| compound | space group | system | functional | remark | result |
|---|---|---|---|---|---|
| FeSi2 | Cmce | Rh substituting for Fe (site 2 of 2), 1 in 8 | r2SCAN+rVV10 | - | total magnetization of the cell 1 μB; highest spin magnetic moment among all atomic sites 0.540 μB |
| Mg3Ge2 | P43212 | (100) surface, 5.3 Å film | MACE-MPA-0 (machine-learned potential) | - | specific surface energy 0.60 J/m^2 |
| 2H-Se2V | - | two-dimensional structure, 3 layers thick | PBEsol+DMFT | - | largest long-lived d-shell local moment in the paramagnetic state 0.666 μB; highest instantaneous on-site magnetic moment of the d electrons 1.892 μB; quasiparticle mass enhancement 1/Z 1.717 |
| D022 Al3Nb(100) surface | - | slab thickness = 7.6 Å | HSE06 hybrid DFT | doubtful: it includes the strain energy of another functional's geometry | specific surface energy 2.23 J/m^2 |